DFT results

RaBiO2I (Cmcm) was studied in MN12-SX, where its calculated widest band gap in the vicinity of the Fermi level equals 3.930 eV and its calculated energy separation between the highest filled and lowest empty states equals 3.930 eV. Within EAM (force field), Fe4Pt3Ni (C2/m) is found to have a K0 of 185 GPa. a Hf2Nb2CN3(110) slab (P2/m) (5.3 Å slab) was studied in GGA-PBEsol, where its electronic DOS in a window of about ±0.2 eV centered on the Fermi energy equals 0.325 states/eV per atom. a Ba2Au2Sn(010) slab (Immm) (12.8 Å slab) was studied in HSE06, where its WF equals 3.11 eV. Within r2SCAN+SOC, Ta3Mo (C2/m) is found to have an electronic DOS in a window of about ±0.2 eV centered on the Fermi energy of 0.965 states/eV per atom. Within HSE06, a neutral Ni-on-Cu antisite in Ru2Ni3CuAl6 (P4mm) (48-atom cell) is found to have an electronic DOS in a window of about ±0.4 eV centered on the Fermi energy of 0.285 states/eV per atom. The neutral point defect V_Mo in RbInMo2O8 (P-3m1) (periodic cell with 36 atoms) was studied in HISS, where its calculated widest band gap in the vicinity of the Fermi level equals 4.377 eV, its calculated energy separation between the highest filled and lowest empty states equals 4.377 eV, its total spin moment per cell equals 6 Bohr magnetons and its largest on-site spin moment equals 1.872 Bohr magnetons. Within r²SCAN, Cd substituting for Pb in PbO2 (Pnma) (1 in 8) is found to have a lattice parameter along the a axis of 8.084 angstrom, a b-axis lattice constant of 3.520 angstrom, a unit-cell parameter c of 5.602 angstrom, an average distance from the dopant site to its 7 nearest neighbors of 2.310 angstrom and an atomic volume change ΔΩ/Ω0 of -0.379 %. Within r²SCAN, Ni2AgCuAl4 (Pmm2) is found to have an electronic DOS in a window of about ±0.4 eV centered on the Fermi energy of 0.286 states/eV per atom. an ordered Hf0.25Ti1.75N(010) slab (Imm2) (10.4 Å slab) was studied in vdW-DF-C09, where its electronic DOS in a window of about ±0.2 eV centered on the Fermi energy equals 0.773 states/eV per atom. In4Al4S7I (P1) (middle dopant–dopant configuration) was studied in GGA-PBEsol (remark: doubtful: the reference from which the result counts may be unsound), where its defect–defect interaction energy (negative if attractive) equals 0.725 eV. The neutral point defect V_Cd (site 2 of 4) in PbCd7S8 (Amm2) (32 atoms per supercell, pure elements as reference) was studied in GGA-PBEsol, where its energy of formation equals 2.63 eV. The (001) surface of HfTaSi (I4/mmm) (7.2 Å film) was studied in TASK, where its electronic DOS in a window of about ±0.2 eV centered on the Fermi energy equals 0.486 states/eV per atom. Within SevenNet-l3i5+D3(BJ) (machine-learned potential), the point defect Cl_O in Li6UO6 (R-3m) (substitution level 1/24) is found to have a substitutional energy of 1.58 eV. A neutral P vacancy in Rb2AsP2 (Fmmm) (30-atom cell, from the pure elements) was studied in GGA-PBEsol, where its energy of formation equals 1.21 eV. Within GGA-PBEsol, the neutral point defect V_O (next to 4 Ga) in ordered Mg0.5Zn0.5Ga2O4 (R3m) (28 atoms per supercell, pure elements as reference) is found to have an energy of formation of 5.03 eV.